Calculated properties

monoclinic HfO2 (space group P21/c), titanium incorporated on the hafnium sublattice next to scandium incorporated on the hafnium sublattice, charge 0, spin 1/2, about C1 symmetry, nucleus: O with 2 Hf at 2.15 to 2.23 Å and 1 Sc at 2.19 Å, with the most spin; r2SCAN on HSE06 geometries (remark: a lower, rearranged state exists; in a test radical the isotropic part was over 25% off the all-electron value); a_iso(¹⁷O) -79.3 MHz; electron–nuclear dipolar coupling constant T for ¹⁷O (A∥ = A_iso + 2T) -101 MHz